Computed values

(101) surface of α-cristobalite SiO2 with 4.9 Q³ silanols/nm², band of the O-H stretch of weakly hydrogen-bonded OH bonded to Si (the lower in wavenumber of 2 such; one mode per cell) at the reacting site after the step O-Ru(C5H5)* + HCOOH → O-Ru(O2CH)* + CpH (earlier: RuCp2 binds at O-H and loses Cp as CpH), 1.6 nm² cell
functional: rev-vdW-DF2
remark: not checked against measurements; the product may have lower forms
integrated IR absorption intensity per cell, polarised along the surface normal: 0.1 km/mol

otherwise H-covered Si(110), band of the scissor of BH2 bonded to two Ge (one mode per cell) at the reacting site after the step B2H6(g) → BH3* + BH3(g) (at two bonded surface atoms (bare Ge and bare Ge)), 1.3 nm² cell
functional: rev-vdW-DF2
remark: not checked against measurements; the product may have lower forms
integrated IR absorption intensity per cell, polarised along the surface normal: 31 km/mol

a-HfO2 surface at a coverage of 6.7 OH/nm², band of the bend of OH bonded to two Hf (the 3rd highest in wavenumber of 6 such; one mode per cell) at the reacting site before the step O-H* + O-HfCl3* → (O)2HfCl2* + HCl (earlier: HfCl4 binds at O-H and loses Cl as HCl), 1.2 nm² cell
functional: r2SCAN+rVV10
remark: not checked against measurements; one small patch, and a learned potential made the glass
integrated IR absorption intensity per cell, polarised along the surface normal: 54 km/mol

β-Si3N4(0001) (NH2: 6.0 nm⁻², NH: 6.0 nm⁻²), band of the antisymmetric Si-N stretch of NH bonded to two Si (3 modes per cell) at the reacting site before the step N-H* + HfI4 → N-HfI3* + HI, 1.5 nm² cell
functional: r2SCAN+rVV10
remark: not checked against measurements; less sure, as it couples to atoms that were held
integrated IR absorption intensity per cell, polarised along the surface normal: 10 km/mol

OH/H-terminated Ge(100)-(2×1) (one of each per dimer, all OH on the same side of the dimer row), band of the antisymmetric Hf-N stretch of N bonded to two C and Hf (mixed with the rock of CH3 bonded to N; symmetric N-C stretch of CH3 bonded to N; one mode per cell) at the reacting site after the step O-H* + Hf(NMe2)4 → O-Hf(NMe2)3* + HNMe2, 1.3 nm² cell
functional: rev-vdW-DF2
remark: not checked against measurements; the product may have lower forms
integrated IR absorption intensity per cell, polarised along the surface normal: 1.4 km/mol

NH2/H-terminated AlN(10-10) (one NH2 on each surface Al, one H on each surface N), band of the Al-N stretch of NH2 bonded to Al (the higher in wavenumber of 2 such; one mode per cell) at the reacting site before the step N-H* + MoO2Cl2 → N-MoO2Cl* + HCl, 0.9 nm² cell
functional: r2SCAN+rVV10
remark: not checked against measurements; less sure, as it couples to atoms that were held
integrated IR absorption intensity per cell, polarised along the surface normal: 130 km/mol

Si0.5Ge0.5(100) decorated with OH on each dimer's Si atom and H on its Ge atom, zigzag along the row, band of the Si-O stretch of OH bonded to Si (mixed with the bend of OH bonded to Si; motion of the slab's own bonds; the higher in wavenumber of 2 such; 2 modes per cell) at the reacting site before the step O-H* + MoO2Cl2 → O-MoO2Cl* + HCl, 1.2 nm² cell
functional: r2SCAN+rVV10
remark: not checked against measurements; one random arrangement of the alloy
integrated IR absorption intensity per cell, polarised along the surface normal: 2.1 km/mol

clean Ag(111), band of the umbrella of CH3 bonded to Si (3 modes per cell) at the reacting site after the step SiMe3(NMe2) → SiMe3* + NMe2*, 1.2 nm² cell
functional: r2SCAN+rVV10
remark: not checked against measurements; the product may have lower forms
integrated IR absorption intensity per cell, polarised along the surface normal: 1.1 km/mol